First-principles data

r2SCAN+rVV10 on rev-vdW-DF2 geometries run on clean Cu(111), ordered monolayer of the thiol C7H8S (R-SH → RS* + ½ H2, R = benzyl), 4.55 molecules/nm², 2 per cell (remark: not checked against measurements) finished: work function Φ of the uncoated substrate = 4.96 eV
rev-vdW-DF2//r2SCAN+rVV10 run on a-Si3N4 with an areal density of 4.3 per nm² for NH2 and 4.3 per nm² for NH, reaction N-H* + Hf(MeCp)2Me(OMe) → N-Hf(MeCp)2Me* + MeOH (Hf(MeCp)2Me(OMe) = methoxo(methyl)bis(methylcyclopentadienyl)hafnium) at a full inhibitor layer of acetylacetone (enol) (bound by Hacac + NH2* → C5H7O2* + NH3; 3.4 per nm²), less one molecule per cell,, 1.16 nm² supercell (remark: not checked against measurements; its edge-sharing tetrahedra may be unusually reactive; one patch of a glass that a learned potential made; the slab has a lower form) finished: energy of the separated products relative to the separated reactants = 1.75 eV
r2SCAN-D4/SMD//B3LYP-D4 run on aq. reaction producing Si(OH)4 + SiH4 from H2O + Si(OH)3(SiH3), pure water as a continuum only, non-dissociated solutes at 1 mol/L (remark: checked against only a few measurements) finished: ΔG of reaction (25 °C) = -124.5 kJ/mol
transition-state theory on HSE06-D3(BJ)//r2SCAN+rVV10 run on a-WO3 surface (4.1 OH nm⁻²) representing the native oxide of tungsten, bis(tert-butylimido)bis(dimethylamido)molybdenum adsorbed, 1.46 nm² supercell (remark: not checked against measurements; one patch of a glass that a learned potential made) finished: E_a(molecular desorption, 250 °C) in the Arrhenius rate law = 1.15 eV, log10[k_des,mol (s⁻¹)] at 150 °C = 8.0, log10[k_des,mol (s⁻¹)] at 250 °C = 10.7, log10[k_des,mol (s⁻¹)] at 350 °C = 12.4
rev-vdW-DF2 run on H solute at the Rh(111)∥BLG coincidence-lattice interface, 0.81 nm² per solute atom, 13:16 coincidence of surface unit cells, 13.9° in-plane rotation, strain in graphene of -1.6% and -1.6% (remark: the same calculation in r2SCAN missed its lab check; an idealized interface, with no sites tried inside the graphene) finished: solute-induced change in the work of separation per solute atom in the Rice-Wang model, solute on the Rh side after fracture (negative = embrittling) = -0.06 eV
ωB97X-D3(BJ) run on gaseous YHCl2, name: dichlorohydridoyttrium finished: energy of zero-point vibrations = 0.179 eV
harmonic transition-state theory on r2SCAN+rVV10//rev-vdW-DF2 run on reaction SiBr* → Br* + Si* on Si/Ti-terminated C54-TiSi2(131) (axes a < b < c) (remark: the same calculation in rev-vdW-DF2 missed its lab check on barriers) finished: decadic logarithm of the forward rate coefficient in s⁻¹ at 200 °C = 10.9, decadic logarithm of the forward rate coefficient in s⁻¹ at 300 °C = 11.2, decadic logarithm of the forward rate coefficient in s⁻¹ at 400 °C = 11.5, log10(k_rev/s⁻¹) at 300 °C, per site at unit coverages = -2.4
transition-state theory on ωB97M-V//r2SCAN+rVV10 run on a-HfO2 with a surface OH coverage of 6.7 per nm², reaction O-H* + HfCpCl3 → O-Hf(C5H5)Cl2* + HCl (HfCpCl3 = trichloro(cyclopentadienyl)hafnium) at a full inhibitor layer of bis(dimethylamino)dimethylsilane (bound by SiMe2(NMe2)2 + H* → SiC4H12N* + C2H7N; 1.7 per nm²), less one molecule per cell,, 10 Pa gas pressure, 1.19 nm² cell (remark: not checked against measurements; from a constrained structure, not a true saddle; one patch of a glass that a learned potential made; with estimated vibrations) finished: lg(k/s⁻¹) for the reaction starting from the adsorbed state, 250 °C = 8.5